DFT results

Mg$_{6}$InGa$_{5}$ [C2/m, monoclinic], (010) slab, 12.9 Å thick / hybrid DFT (HSE06) (remark: doubtful: it includes the strain energy of another functional's geometry) / specific surface energy: 0.70 J/m^2
RbMgRhCl$_{6}$ [P312, trigonal], (11$\bar{2}$0) slab, 9.4 Å thick / hybrid DFT (HSE06) / specific surface energy: 0.32 J/m^2
Mg$_{4}$YAg [Pmma, orthorhombic], (001) slab, 15.3 Å thick / DFT (PBEsol) / specific surface energy: 1.01 J/m^2
LaGa4Al [Cmcm], (110) surface, 4.3 Å film / SevenNet-0 (machine-learned potential) / specific surface energy: 0.70 J/m^2
Hg$_{2}$ZnSeTe$_{2}$ [Cm, monoclinic], (010) slab, 8.8 Å thick / DFT (PBEsol) / specific surface energy: 0.21 J/m^2
Ca$_{6}$ZnAl [I4/mmm, tetragonal], (100) slab, 13.2 Å thick / SG4 (remark: doubtful: it includes the strain energy of another functional's geometry) / specific surface energy: 0.63 J/m^2
Ni$_{2}$AuInSb [P3m1, trigonal], (11$\bar{2}$0) slab, 6.3 Å thick / DFT (PBEsol) / specific surface energy: 1.11 J/m^2
Ba$_{2}$Zn$_{2}$O$_{2}$SeTe [P3m1, trigonal], (11$\bar{2}$0) slab, 8.4 Å thick / hybrid DFT (HSE06) / specific surface energy: 0.38 J/m^2
ordered SrZr$_{0.5}$Ti$_{0.5}$O$_{3}$ [I4/m, tetragonal], (100) slab, 11.2 Å thick / DFT (PBEsol) / specific surface energy: 1.10 J/m^2
ordered Ta$_{0.6}$Nb$_{0.4}$C [Immm, orthorhombic], (001) slab, 15.7 Å thick / BEEF-vdW (remark: doubtful: it includes the strain energy of another functional's geometry) / specific surface energy: 3.45 J/m^2
LaIrIn4 [Pmma], (001) surface, 14.9 Å film / DFT (PBEsol) / specific surface energy: 0.97 J/m^2
Ba5Sr2 [R-3m], (11-20) surface, 6.8 Å film / DFT (r2SCAN) / specific surface energy: 0.33 J/m^2
BaMgCu2 [P63/mmc], (10-10) surface, 7.8 Å film / PET-MAD-S 1.6 (machine-learned potential) / specific surface energy: 0.96 J/m^2
La$_{2}$CrAl$_{3}$ [P6$_{3}$/mmc, hexagonal], (10$\bar{1}$0) slab, 9.9 Å thick / r²SCAN+rVV10 (remark: doubtful: it includes the strain energy of another functional's geometry) / specific surface energy: 1.18 J/m^2
HfNiGe [Pnma, orthorhombic], (100) slab, 6.4 Å thick / DFT (PBEsol) / specific surface energy: 2.44 J/m^2
La$_{9}$Ga$_{4}$ [I4/m, tetragonal], (101) slab, 4.7 Å thick / MACE-MPA-0 (machine-learned potential) / specific surface energy: 0.74 J/m^2